Calculated properties

[DFT-r2SCAN] HfZrO₄ (HZO) (Pc, monoclinic), Y_Zr–Ta_Hf, chemically ordered alloy, most stable configuration at every charge state (remark: the supercell may bias an open shell's anisotropy; not checked against measurements): lowest principal elastic dipole moment at charge -1 and E_F = E_v (positive sign: defect expands the lattice) = 2.6 eV, P_2 (principal elastic dipole components ordered P_1 ≤ P_2 ≤ P_3, positive = expansive), q = -1, E_F = E_VBM = 8.6 eV, P_1 in the -1 charge state for E_F = E_v (elastic dipole principal values ordered P_1 ≥ P_2 ≥ P_3, positive for dilatation of the crystal) = 10.4 eV
[DFT-HSE06] zinc-blende ZnS (F-43m), Ti on Zn's site, in its lowest form at each charge (remark: not checked against measurements): lowest principal elastic dipole moment at charge +1 and E_F = E_v (positive sign: defect expands the lattice) = 3.6 eV, P_2 (principal elastic dipole components ordered P_1 ≤ P_2 ≤ P_3, positive = expansive), q = +1, E_F = E_VBM = 3.6 eV, P_1 in the +1 charge state for E_F = E_v (elastic dipole principal values ordered P_1 ≥ P_2 ≥ P_3, positive for dilatation of the crystal) = 4.5 eV
[DFT-HSE06] wurtzite AlN (P63mc), Zn on Al's site next to Zn on Al's site, in its lowest form at each charge (remark: the spin is unsure; not checked against measurements): lowest principal elastic dipole moment at charge +1 and E_F = E_v (positive sign: defect expands the lattice) = 5.7 eV, P_2 (principal elastic dipole components ordered P_1 ≤ P_2 ≤ P_3, positive = expansive), q = +1, E_F = E_VBM = 11.8 eV, P_1 in the +1 charge state for E_F = E_v (elastic dipole principal values ordered P_1 ≥ P_2 ≥ P_3, positive for dilatation of the crystal) = 14.3 eV
[DD-r2SCAN] cubic Y2O3 (Ia-3), Hf on Y's site next to N on O's site, in its lowest form at each charge (remark: the supercell may bias an open shell's anisotropy; unreliable, as a carrier is only weakly bound; not checked against measurements): lowest principal elastic dipole moment at charge -1 and E_F = E_v (positive sign: defect expands the lattice) = -3.9 eV, P_2 (principal elastic dipole components ordered P_1 ≤ P_2 ≤ P_3, positive = expansive), q = -1, E_F = E_VBM = -1.8 eV, P_1 in the -1 charge state for E_F = E_v (elastic dipole principal values ordered P_1 ≥ P_2 ≥ P_3, positive for dilatation of the crystal) = -0.7 eV
[DFT-HSE06] diamond cubic silicon, Feᵢ–Zn_Si, lowest formation energy configuration for each q: lowest principal elastic dipole moment at charge -1 and E_F = E_v (positive sign: defect expands the lattice) = 3.0 eV, P_2 (principal elastic dipole components ordered P_1 ≤ P_2 ≤ P_3, positive = expansive), q = -1, E_F = E_VBM = 3.0 eV, P_1 in the -1 charge state for E_F = E_v (elastic dipole principal values ordered P_1 ≥ P_2 ≥ P_3, positive for dilatation of the crystal) = 5.4 eV
[DD-r2SCAN] α-quartz SiO2 (P3221), Ga on Si's site next to interstitial K, in its lowest form at each charge (remark: depends on the cell's size; not checked against measurements): P_min (q = 0), lowest principal value of the elastic dipole tensor P_ij (P > 0 for expansion) = 6.9 eV, middle principal value of the elastic dipole tensor P_ij at q = 0 (positive = expands the crystal) = 8.6 eV, elastic dipole tensor, max. principal value (q = 0, > 0 for expansion) = 16.0 eV
[DFT-HSE06] wurtzite gallium nitride (P6₃mc, hexagonal), Mn_Ga–As_N, lowest formation energy configuration for each q (remark: not checked against measurements): lowest principal elastic dipole moment at charge -1 and E_F = E_v (positive sign: defect expands the lattice) = 24.6 eV, P_2 (principal elastic dipole components ordered P_1 ≤ P_2 ≤ P_3, positive = expansive), q = -1, E_F = E_VBM = 25.6 eV, P_1 in the -1 charge state for E_F = E_v (elastic dipole principal values ordered P_1 ≥ P_2 ≥ P_3, positive for dilatation of the crystal) = 25.6 eV
[DD-r2SCAN] rhombohedral LaAlO3 (R-3c), Mg on Al's site next to interstitial H, in its lowest form at each charge (remark: rough, as the host's stress is far from linear; the supercell may bias an open shell's anisotropy; not checked against measurements): lowest principal elastic dipole moment at charge +1 and E_F = E_v (positive sign: defect expands the lattice) = 6.6 eV, P_2 (principal elastic dipole components ordered P_1 ≤ P_2 ≤ P_3, positive = expansive), q = +1, E_F = E_VBM = 15.7 eV, P_1 in the +1 charge state for E_F = E_v (elastic dipole principal values ordered P_1 ≥ P_2 ≥ P_3, positive for dilatation of the crystal) = 20.1 eV
[DFT-r2SCAN] ZrSiO4 (I41/amd), F on O's site next to a vacancy of O, in its lowest form at each charge (remark: not checked against measurements): lowest principal elastic dipole moment at charge -1 and E_F = E_v (positive sign: defect expands the lattice) = -3.5 eV, P_2 (principal elastic dipole components ordered P_1 ≤ P_2 ≤ P_3, positive = expansive), q = -1, E_F = E_VBM = -1.7 eV, P_1 in the -1 charge state for E_F = E_v (elastic dipole principal values ordered P_1 ≥ P_2 ≥ P_3, positive for dilatation of the crystal) = 4.8 eV
[DD-r2SCAN] beta-Si3N4 (P63/m), B on Si's site next to Hf on Si's site, in its lowest form at each charge (remark: not checked against measurements): lowest principal elastic dipole moment at charge -1 and E_F = E_v (positive sign: defect expands the lattice) = 0.5 eV, P_2 (principal elastic dipole components ordered P_1 ≤ P_2 ≤ P_3, positive = expansive), q = -1, E_F = E_VBM = 12.0 eV, P_1 in the -1 charge state for E_F = E_v (elastic dipole principal values ordered P_1 ≥ P_2 ≥ P_3, positive for dilatation of the crystal) = 13.0 eV
[DFT-r2SCAN] MgO (Fm-3m), Li on Mg's site next to Ti on Mg's site, in its lowest form at each charge (remark: not checked against measurements): lowest principal elastic dipole moment at charge +1 and E_F = E_v (positive sign: defect expands the lattice) = -0.6 eV, P_2 (principal elastic dipole components ordered P_1 ≤ P_2 ≤ P_3, positive = expansive), q = +1, E_F = E_VBM = 0.2 eV, P_1 in the +1 charge state for E_F = E_v (elastic dipole principal values ordered P_1 ≥ P_2 ≥ P_3, positive for dilatation of the crystal) = 0.7 eV
[DFT-HSE06] BN (boron nitride) (F4̄3m, cubic), S_N–C_B, lowest formation energy configuration for each q (remark: not checked against measurements): lowest principal elastic dipole moment at charge +1 and E_F = E_v (positive sign: defect expands the lattice) = 19.3 eV, P_2 (principal elastic dipole components ordered P_1 ≤ P_2 ≤ P_3, positive = expansive), q = +1, E_F = E_VBM = 19.3 eV, P_1 in the +1 charge state for E_F = E_v (elastic dipole principal values ordered P_1 ≥ P_2 ≥ P_3, positive for dilatation of the crystal) = 31.6 eV